Task: estimate the RPBE on r²SCAN geometries result for vacancy-mediated migration of Y in hexagonal niobium disilicide (P6222) (at a Nb lattice site with a paired Nb vacancy, rich limits bounded by the pure elements or by spontaneously forming vacancies, no competing compounds included) (remark: the same calculation in r2SCAN missed its lab check; an upper bound; diffusion in real samples may be far faster).
Answer: activation energy of diffusion with equilibrium vacancies (Nb-rich) 7.86 eV and activation energy of diffusion with equilibrium vacancies (Si-rich) 6.28 eV

Q: What does DD-PBE0 on HSE06 geometries give for the Sn-H pair (Sn_{Ge}–H_{i}) in diamond-cubic germanium (Fd-3m) (at the measured lattice, charge 0, spin 1/2, about C3v symmetry, nucleus: Ge with 3 Ge at 2.43 to 2.45 Å and 1 Sn at 2.60 Å, 2.6 Å from the atom with the most spin, mean of 3 alike) (remark: this charge is never the stable one; sensitive to the k-mesh; rough, as it's sensitive to the k-mesh; the isotropic part lacks core polarization)?
A: The isotropic ⁷³Ge hyperfine coupling a is -5.11 MHz and the axial ⁷³Ge hyperfine coupling b (A∥ = a + 2b) is -1.46 MHz.

Task: estimate the rev-vdW-DF2//r²SCAN+rVV10 result for the etch step (*O)SiF3 + FNO(g) → *ONO + SiF4(g) (FNO breaking the last Si-O back bond; once the site has reacted with 2 HF) on a-SiO2 (4.1 F/nm²) (Si site with initial Si-F bond lengths of 1.56, 1.57 and 1.57 Å and Si-O of 1.60 Å, cleavage of the 1.60 Å bond, 1.45 nm² surface cell) (remark: not checked against measurements; one patch of a glass that a learned potential made; one site of one small amorphous model; the surface is metastable, as it has a lower form).
Answer: adsorption energy before reaction (negative if bound) -0.39 eV, reaction energy (from the separated reactants to the separated products) 0.15 eV, reaction energy (from the separated reactants to the separated products, at the best site found) -0.06 eV and reaction energy (from the separated reactants to the adsorbed products, before desorption) 0.10 eV

Task: estimate the r²SCAN+rVV10 result for the etch step *Ta + *OH + HI(g) → *Ta-I + H2O(g) (HI turning OH into H2O) on amorphous Ta2O5 with a surface OH density of 4.7 nm⁻² (initial-state d(Ta–O) = 1.86, 1.90, 1.93, 1.97, 2.16, 2.17 Å, 1.27 nm² surface cell) (remark: one patch of a glass that a learned potential made; the surface is metastable, as it has a lower form).
Answer: length of the new Ta-I bond in the product 2.81 Å

Task: estimate the harmonic transition-state theory on r²SCAN+rVV10//rev-vdW-DF2 result for the reaction CH3C(CH2)CH3* → CH3C(CH2)CH2* + H* on Al-terminated NiAl(100) (remark: the same calculation in rev-vdW-DF2 missed its lab check on barriers).
Answer: log10 of the forward rate constant in s⁻¹ (200 °C) 2.3, log10 of the forward rate constant in s⁻¹ (300 °C) 4.0, log10 of the forward rate constant in s⁻¹ (400 °C) 5.3, log10 of the backward rate constant in s⁻¹ (300 °C, per site at unit coverages) 0.0 and log10 of the reaction probability per collision from the gas (300 °C) 0.0

Q: What does r²SCAN give for a W atom (bonded to 1 C at 1.92 Å, 2 O at 2.00 to 2.15 Å and 5 W at 2.71 to 3.40 Å; bonded to the added C; 0.3 Å outside the electrode's outer plane that the polarization points towards) at C on O's site (in the electrode's outer plane that the polarization points towards) in a stack of orthorhombic Hf0.5Zr0.5O2 between W(001) electrodes with 6.0 more O per nm² (remark: one small model of the interface; the stack has a lower, rebuilt form; atoms move off their sites)?
A: The Bader charge of W (ground state) is 1.16 e.

Q: What does G0W0@ωB97X-D3(BJ)//ωB97X-D3(BJ) give for gaseous SiEt(OMe) (name: ethyl(methoxo)silicon)?
A: The binding energy of occupied level 7 (counted from the highest, with levels of like energy grouped) is 14.3 eV, the binding energy of occupied level 8 (counted from the highest, with levels of like energy grouped) is 15.1 eV, the binding energy of occupied level 9 (counted from the highest, with levels of like energy grouped) is 15.8 eV and the binding energy of occupied level 10 (counted from the highest, with levels of like energy grouped) is 17.3 eV.

Q: What does RPBE//rev-vdW-DF2 give for the reaction Al(N(CH3)2)2(Me-amd)* → Al(N(CH3)2)2* + Me-amd* on Al-terminated Ni2Al3(10-11) (Me-amd: N,N'-dimethylacetamidinate) (remark: this method puts whole depositions too far uphill)?
A: The reaction energy (each species adsorbed separately) is -0.98 eV.

Task: estimate the HSE result for C on B's site next to Mg on B's site in h-BN (P63/mmc) (at the measured lattice, charge +1, spin 1/2, about C1 symmetry, nucleus: B with 3 N at 1.43 to 1.46 Å, 1.43 Å from the atom with the most spin).
Answer: quadrupole coupling eQVzz/h of ¹¹B 3.62 MHz, field-gradient asymmetry η 0.13, net spin on the atom (in its Voronoi cell) 0.009 electrons, net s spin on the atom (in its PAW sphere) -0.001 electrons and net p spin on the atom (in its PAW sphere) 0.002 electrons

Task: estimate the HSE06 ΔSCF on r²SCAN+rVV10 geometries result for a surface Ga atom (bonded to 3 N, and to F of the adsorbate; 0.1 Å below the adsorbate-free surface's top heavy atom) beside intact adsorbed XeF2 on GaN(10-10) (clean surface) (adsorbed at a surface density of 1.01 × 10¹⁴ per cm²) (remark: its lab check passed, but had no case like this; at best metastable, as a reacted form is lower).
Answer: core-level Ga 2p3/2 binding-energy shift (relative to the substrate's own line) 0.42 eV

Q: What does LDA + Landauer transport give for substitutional Mn (Ni site) at the (101) twin boundary of NiSi in the MnP structure (GB solute coverage = 0.99 atoms nm⁻²) (remark: the same calculation in r2SCAN missed its lab check on pure metals' clean boundaries; a lower structure may exist; the solute hardly binds there; the solute's site lies off the boundary plane; the functionals differ widely on the added resistance; what a magnetic solute adds depends strongly on the functional; may not be converged)?
A: The specific resistance added to the clean boundary's is -0.050 fΩ m², the specific resistance is 1.53 fΩ m², the mean electron reflection probability is 49.2 % and the Landauer conductance per area is 0.3223 ×10¹⁵ S/m².

Task: estimate the HSE06 on r²SCAN geometries result for an O atom (bonded to 1 In, 1 Ga and 1 Zn; 3.14 Å from the defect) at an O vacancy holding two H (charge +2; as one H on metal and a hydroxyl; the missing O was bonded to 2 In and 1 Ga; nearest metals Ga at 1.8 Å, In at 2.3 Å, In at 2.4 Å, Zn at 3.4 Å and Zn at 3.7 Å) in amorphous multicomponent oxide with In, Ga and Zn cations in a mole ratio of 5:1:6 (remark: such values missed their lab check; a learned potential made the glass).
Answer: quadrupole coupling C_Q of ¹⁷O 4.54 MHz

Task: estimate the HSE result for a Nb substitutional on Al in sapphire (alumina) (charge +1, spin 1/2, about C1 symmetry, nucleus: Al with 6 O at 1.82 to 2.01 Å, 2.87 Å from the atom with the most spin) (remark: the isotropic part lacks core polarization).
Answer: isotropic ²⁷Al hyperfine coupling a 14.1 MHz and axial ²⁷Al hyperfine coupling b (A∥ = a + 2b) 0.74 MHz

Q: What does RPBE//rev-vdW-DF2 give for the reaction Co(acac)* → Co(CH3C(O)CC(CH3)O)* + H* on Co/Si-terminated CoSi2(110) (acac: acetylacetonate) (remark: this method puts whole depositions too far uphill)?
A: The reaction energy (each species adsorbed separately) is -0.14 eV.

Task: estimate the rev-vdW-DF2 result for the decomposition SiI3OH* → SiI3* + OH* on MoSi2(110) (tetragonal, Mo/Si-terminated) (remark: not checked against measurements).
Answer: reaction energy (each species adsorbed separately) 0.01 eV

Task: estimate the RPBE//rev-vdW-DF2 result for the reaction Cu(hfac)(cod)* → Cu(cyclo[CCH2CH2CHCHCH2CH2CH])(hfac)* + H* on Al-terminated θ-CuAl2(001) precovered with 15.9 Al per nm² (1.83 nm² cell, cod: 1,5-cyclooctadiene, hfac: hexafluoroacetylacetonate) (remark: the surface itself rearranges; the clean surface was searched harder than the layer; it binds differently on the clean surface).
Answer: energy of the transition state less that on the clean surface, both relative to the gas 0.32 eV

Q: What does TASK on r²SCAN+rVV10 geometries give for a shorted FeCAP made of (001)-oriented Pca21 Hf0.5Zr0.5O2 and (0001)-oriented, zirconium-terminated ZrB2 electrodes (8 cation planes in the ordered alloy film, lattice mismatch taken up by straining the AlB2-type ZrB2, sharp-interface monodomain model, polarization relative to the cubic fluorite parent) (remark: not checked against measurements; the film became distorted at an interface)?
A: The out-of-plane electric field in the film (negative if it opposes the polarization) is -4.6 MV/cm.

Q: What does LAK on r²SCAN geometries give for a Ga atom (bonded to 5 O; 3.30 Å from the defect) at interstitial H (charge +1; as a hydroxyl; nearest metals Ga at 2.4 Å, Zn at 2.5 Å, In at 2.9 Å, Zn at 3.0 Å and Ga at 3.3 Å) in InGaZnO4 quenched into the amorphous state at 3 K ps⁻¹ (remark: such values missed their lab check; a learned potential made the glass)?
A: The quadrupole coupling C_Q of ⁷¹Ga is 17.6 MHz.

Q: What does PW6B95-D3(BJ)//ωB97X-D3(BJ) give for the gas-phase abstraction Rh(MeCp)(chd) + O → Rh(cyclo[C(CH2)CHCHCHCH])(chd) + OH (chd: 1,3-cyclohexadiene) (remark: the same calculation in ωB97M-V missed its lab check on activation energies; the saddle lies below the separated products; a far lower saddle may exist)?
A: The activation enthalpy at 298 K (from separated reactants, triplet path) is -92.3 kJ/mol.

Q: What does HSE give for V_O + H near the interface of m-HfO2(001) on amorphous SiO2 (within monoclinic HfO2, 2.5 Å away from interface no. 1) (remark: one site in one model; the passivant doesn't stay bonded at the defect; its depth differs with its charge; not checked against measurements)?
A: The binding energy (positive if bound) relative to interstitial H 4.7 Å into the monoclinic HfO2 (Fermi level at the VBM of monoclinic HfO2) is 0.51 eV.

Q: What does rev-vdW-DF2 give for Hf on Mo's site beside an adatom of H in free-standing monolayer 2H-MoTe2 (remark: the same atoms are lower as another defect; such values missed their lab check)?
A: The transition level above valence band (+1/0) is -0.17 eV, the transition level below conduction band (+1/0) is 1.28 eV, the transition level relative to the vacuum level (+1/0) is -5.25 eV, the transition level above valence band (0/-1) is 0.41 eV, the transition level below conduction band (0/-1) is 0.70 eV and the transition level relative to the vacuum level (0/-1) is -4.67 eV.

Task: estimate the rev-vdW-DF2//r²SCAN+rVV10 result for Si2Cl6-adsorbed hydroxylated wurtzite ZnO(0001) slab with 5.6 bridging OH/nm² (coverage 0.92 per nm², reacted: split into Si2Cl5 (on O) and Cl (on Zn), 1 Si-Cl bond opened) (remark: not checked against measurements; the slab has an unscreened polarization field; other products may be lower).
Answer: reactive adsorption energy from the gas (negative if exothermic) -3.36 eV

Task: estimate the RPBE//rev-vdW-DF2 result for the elementary step Al(CH3)2Cl* → Al(CH3)2* + Cl* on the Cl-precovered (8.6 per nm²) Al-terminated Al3Ta(110) surface (surface cell area 1.4 nm²) (remark: the layer has a lower arrangement that the search missed; the surface itself rearranges; the layer rearranges into a higher form than its reference, and a lower one may exist; may include a further rebuilding of the surface; the clean surface was searched harder than the layer; the clean surface's value is doubtful).
Answer: energy of the transition state less that on the clean surface, both relative to the gas 3.38 eV

Q: What does DFT-LDA give for an antiparallel bilayer of H-WTe2 on ZrS2 sliding from AbC AcA to AbC BaB stacking (stacking listed bottom to top, anions in uppercase, layers strained to a common in-plane lattice constant) (remark: not checked against measurements)?
A: The lattice constant is 3.534 Å.